Simulation summary

compound & symmetry & method & result \\
\hline
EuYAgTe3 & Cmcm & r2SCAN+rVV10 shifted to the HSE06 gap & refractive index along the a axis at 589 nm 2.94; refractive index nb at 589 nm 3.05; refractive index along the c axis at 589 nm 3.00 \\
Rb3AcSb2O6 & P-3m1 & r2SCAN shifted to the HSE06 gap & ordinary index no at 589 nm (E ⊥ c) 1.90; refractive index along the c axis at 589 nm 1.82 \\